According to r²SCAN, the (111) facet of AlAu2Zr3 (space group Fd-3m) (terminated by a half layer of Al over Au) has a mean surface energy γ of 1.80 J m⁻² and a half the trace of the mean surface stress tensor (tensile positive) of 1.4 N/m.
At the r2SCAN+rVV10 level, the (010) facet of GaBa3O (space group Pnma) (terminated by BaGa over Ba and, on the other side, terminated by Ba over O) shows a mean surface energy γ of 0.63 J m⁻² and a half the trace of the mean surface stress tensor (tensile positive) of 0.3 N/m.
At the r2SCAN+rVV10 level, the (001) surface of Tl2Se3 (space group C2/c) (ending in Se over Se and Tl and, on the other side, ending in Se over Tl) shows a mean surface energy γ of 0.30 J m⁻² and a half the trace of the mean surface stress tensor (tensile positive) of 0.2 N/m.
At the r²SCAN level, the (100) facet of InAuTi (space group F-43m) (terminated by Au over TiIn and, on the other side, terminated by TiIn over Au) shows a mean surface energy γ of 1.76 J m⁻² and a half the trace of the mean surface stress tensor (tensile positive) of 0.3 N/m.
At the r²SCAN level, the (01-12) facet of Mn3NbP6O24 (space group R3) (terminated by 2 O (out of 3 O) over O and, on the other side, terminated by O (out of 3 O) over O) shows a mean surface energy γ of 0.68 J m⁻² and a half the trace of the mean surface stress tensor (tensile positive) of 0.8 N/m.
At the r2SCAN+rVV10 level, the (001) surface of In2SbAs (space group P-4m2) (ending in In over As and, on the other side, ending in Sb over In) shows a mean surface energy γ of 0.87 J m⁻² and a half the trace of the mean surface stress tensor (tensile positive) of 0.8 N/m.
According to r²SCAN, the (110) surface of BeCdSi2P4 (space group I-4) (ending in P over BeSi and, on the other side, ending in CdSiP2 over P) has a mean surface energy γ of 0.92 J m⁻², a depth of empty surface states below the conduction band minimum of 0.70 eV and a half the trace of the mean surface stress tensor (tensile positive) of 0.9 N/m.
According to r²SCAN, the (10-10) surface of LaRu3B2 (space group P6/mmm) (ending in B over 2 Ru and, on the other side, ending in LaRu over B) has a mean surface energy γ of 2.14 J m⁻² and a half the trace of the mean surface stress tensor (tensile positive) of 1.2 N/m.
According to r²SCAN, the (0001) facet of Ga2CoZr6 (space group P-62m) (terminated by Zr3Co over Zr3Ga2 and, on the other side, terminated by Zr3Ga2 over Zr3Co) has a mean surface energy γ of 1.80 J m⁻² and a half the trace of the mean surface stress tensor (tensile positive) of 2.0 N/m.
According to r²SCAN, the (110) facet of Mg23Sr6 (space group Fm-3m) (terminated by a half layer of Mg over 2 Sr and, on the other side, terminated by a half layer of Mg over Sr2Mg11) has a mean surface energy γ of 0.69 J m⁻² and a half the trace of the mean surface stress tensor (tensile positive) of 0.4 N/m.
At the r²SCAN level, the (100) surface of Sr3CuFe2O8 (space group Pmmm) (ending in Sr3O2 over CuFe2O6 and, on the other side, ending in CuFe2O6 over Sr3O2) shows a mean surface energy γ of 1.39 J m⁻² and a half the trace of the mean surface stress tensor (tensile positive) of 2.4 N/m.
According to r²SCAN, the (110) surface of LaCr4Al8 (space group I4/mmm) (ending in 2 Cr over 2 Al and, on the other side, ending in 2 Al over 2 Al and LaCr2) has a mean surface energy γ of 1.72 J m⁻² and a half the trace of the mean surface stress tensor (tensile positive) of 1.0 N/m.
At the r²SCAN level, the (103) facet of Pd2YGeSi (space group I4mm) (terminated by Pd over Si and, on the other side, terminated by Pd over Ge) shows a mean surface energy γ of 1.22 J m⁻² and a half the trace of the mean surface stress tensor (tensile positive) of 1.2 N/m.
At the r²SCAN level, the (10-10) surface of MgCr6P4 (space group P-6m2) (ending in Cr over 2 P and, on the other side, ending in Mg over 2 Cr) shows a mean surface energy γ of 1.60 J m⁻² and a half the trace of the mean surface stress tensor (tensile positive) of -0.3 N/m.
According to r²SCAN, the (101) facet of AlCuTeSe (space group I2_12_12_1) (terminated by Se over Al and, on the other side, terminated by Cu over Te) has a mean surface energy γ of 0.37 J m⁻² and a half the trace of the mean surface stress tensor (tensile positive) of 0.2 N/m.
According to r²SCAN, the (0001) facet of GaAg2 (space group P-62m) (terminated by Ag3Ga over Ag3Ga2 and, on the other side, terminated by Ag3Ga2 over Ag3Ga) has a mean surface energy γ of 0.91 J m⁻² and a half the trace of the mean surface stress tensor (tensile positive) of 0.9 N/m.
According to r2SCAN+rVV10, the (102) facet of HgAg2I4 (space group I-4) (terminated by I over Ag2HgI2) has a mean surface energy γ of 0.23 J m⁻² and a half the trace of the mean surface stress tensor (tensile positive) of 0.1 N/m.
At the r²SCAN level, the (20-1) facet of Mo2FeS4 (space group C2/c) (terminated by a half layer of S over Mo, Mo, a half layer of S, a half layer of S, 2 S and 2 S and, on the other side, terminated by a half layer of S over a half layer of S, Fe, Fe, Mo, Mo, 2 S, a half layer of S, 2 S, 2 S, Mo, Mo, Fe, Fe, Mo, Mo, 2 S, 2 S and 2 S) shows a mean surface energy γ of 0.81 J m⁻² and a half the trace of the mean surface stress tensor (tensile positive) of 0.6 N/m.
According to r2SCAN+U, the (001) facet of CoCu2SiO5 (space group C2/m) (terminated by Cu over 2 O and, on the other side, terminated by O over 2 Cu) has a mean surface energy γ of 0.79 J m⁻², a depth of empty surface states below the conduction band minimum of 0.66 eV and a half the trace of the mean surface stress tensor (tensile positive) of 0.4 N/m.
According to r²SCAN, the (100) surface of ZrCoIrIn (space group F-43m) (ending in CoIr over ZrIn and, on the other side, ending in ZrIn over CoIr) has a mean surface energy γ of 2.31 J m⁻² and a half the trace of the mean surface stress tensor (tensile positive) of 2.5 N/m.
According to r²SCAN, the (001) facet of Pt4Ca2Ge3Si (space group P-4m2) (terminated by Ca over Pt and, on the other side, terminated by Ge over 2 Pt) has a mean surface energy γ of 1.14 J m⁻² and a half the trace of the mean surface stress tensor (tensile positive) of -0.3 N/m.
According to r²SCAN, the (001) facet of Mg4SrBa5 (space group P4/mmm) (terminated by Ba over Mg and, on the other side, terminated by Sr over Ba) has a mean surface energy γ of 0.31 J m⁻² and a half the trace of the mean surface stress tensor (tensile positive) of 0.2 N/m.
At the r²SCAN level, the (110) facet of Pt4Ti2HfSb4 (space group I-42m) (terminated by HfPt2Sb2 over Pt and, on the other side, terminated by Pt over Ti2Sb2) shows a mean surface energy γ of 1.47 J m⁻² and a half the trace of the mean surface stress tensor (tensile positive) of 1.7 N/m.
According to r²SCAN, the (110) facet of InPd2Sc2 (space group P4/mbm) (terminated by 2 In over Sc and, on the other side, terminated by Sc over Pd) has a mean surface energy γ of 1.49 J m⁻² and a half the trace of the mean surface stress tensor (tensile positive) of 1.2 N/m.